First-principles data

r2SCAN+rVV10 run on 1L GaSe/Hf(0001) interface (remark: the sheet didn't stay whole) finished: unrelaxed work of separation W_sep = 3.78 J/m², interlayer distance = 2.24 Å, contact work function = 4.50 eV, VL shift on addition of the two-dimensional layer = 0.384 eV
r2SCAN+rVV10 run on 1L ZrNCl/IrO2(110) interface finished: unrelaxed work of separation W_sep = 0.348 J/m², interlayer distance = 2.31 Å, contact work function = 5.99 eV, VL shift on addition of the two-dimensional layer = -0.225 eV
r2SCAN+rVV10 run on 1L GaS/PdTe2 interface finished: unrelaxed work of separation W_sep = 0.224 J/m², interlayer distance = 3.56 Å, contact work function = 4.79 eV, VL shift on addition of the two-dimensional layer = -0.138 eV
r2SCAN+rVV10 run on 1L GaS/Pb(111) interface finished: unrelaxed work of separation W_sep = 0.291 J/m², interlayer distance = 3.41 Å, contact work function = 3.89 eV, VL shift on addition of the two-dimensional layer = 0.149 eV
r2SCAN+rVV10 run on 1L InSe/1T-TaS2 interface finished: unrelaxed work of separation W_sep = 0.253 J/m², interlayer distance = 3.29 Å, contact work function = 5.20 eV, VL shift on addition of the two-dimensional layer = -0.0825 eV
r2SCAN+rVV10 run on 1L BiOBr/Pt(111) interface finished: unrelaxed work of separation W_sep = 0.490 J/m², interlayer distance = 2.94 Å, contact work function = 5.83 eV, VL shift on addition of the two-dimensional layer = -0.850 eV
r2SCAN+rVV10 run on monolayer α-In2Se3 (octahedral In down) on Ni(111) (remark: the sheet didn't stay whole) finished: unrelaxed work of separation W_sep = 1.97 J/m², interlayer distance = 1.99 Å, contact work function = 4.99 eV, VL shift on addition of the two-dimensional layer = -0.883 eV
r2SCAN+rVV10 run on 1L PdS2/Ag(110) interface finished: unrelaxed work of separation W_sep = 0.827 J/m², interlayer distance = 2.31 Å, contact work function = 4.23 eV, VL shift on addition of the two-dimensional layer = 0.198 eV